DFT results

formula & system & theory & remark & vacuum level with the adsorbate relative to that of the adsorbate-free surface [eV] \\
\hline
pristine GaN (10$\bar{1}$0) facet & intact adsorbed EtSH, adsorbed at an areal density of 1.01/nm² & r2SCAN on r2SCAN+rVV10 geometries & at best metastable, as a reacted form is lower & -0.96 \\
α-cristobalite SiO$_{2}$(101) with 4.9 Q³ silanols/nm² & intact adsorbed MoCl5, adsorbed at an areal density of 0.61/nm² & r2SCAN on r2SCAN+rVV10 geometries & - & 0.04 \\
clean β-Si$_{3}$N$_{4}$(0001) surface & reacted Ta(NMe2)5 (split into C8H23N4Ta (on N and Si), H (on N) and C2H6N (on Si)), adsorbed at an areal density of 0.67/nm² & r2SCAN on r2SCAN+rVV10 geometries & the surface is metastable, as it has a lower form; other products may be lower & -1.85 \\
pristine In$_{0.5}$Ga$_{0.5}$As (110) facet & intact adsorbed O2, adsorbed at an areal density of 0.69/nm² & r2SCAN on r2SCAN+rVV10 geometries & the alloy is an ordered stand-in; a bond of the surface opens & 0.05 \\